First-principles data

- reaction Hf(N(CH3)2)(NH3)(Cp)* → Hf(NH3)(Cp)* + N(CH3)2* on Hf/N-terminated HfN(100): rev-vdW-DF2 (remark: this method puts whole depositions too far uphill) reaction energy for separately adsorbed reactants and products 0.52 eV
- m-HfO₂, vanadium dopant on a hafnium site, charge 0, spin 1/2, about C1 symmetry, nucleus: O with 1 V at 2.08 Å and 3 Hf at 2.15 to 2.25 Å, 2.08 Å from the atom with the most spin: hybrid DFT (HSE06) p-orbital spin population in the atom's PAW sphere -0.010 electrons
- TaB₂ (P6/mmm, hexagonal), beryllium diffusion via vacancies, on Ta's site, paired with a vacancy of Ta: PBEsol on r2SCAN geometries (remark: not checked against measurements; activation energies built on it missed their lab check) in-plane migration barrier, (001) plane 5.47 eV, highest transition-state energy among the impurity hops, referenced to the ground-state impurity–vacancy complex 5.47 eV
- isolated slab with 6 metal-atom layers built from bulk P42/nmc HfO₂ in the (101) orientation, indexed on a 3.6 × 3.6 × 5.2 Å cell, with 2 H2O taken up on each face, doped with 1 Al for Hf and 1 interstitial H per 45 Å² cell, dopants in the second cation layer at the face with the lower vacuum level before doping: r2SCAN+rVV10 (remark: not checked against measurements; the doped film is only metastable) avg. effective CN of Al 5.8, average bond length around aluminum 1.929 Å, ⟨q_Bader⟩ of Al 2.52 e, shortest Al–H distance 2.28 Å, bond-vector change averaged over bonds far from the dopants 0.11 Å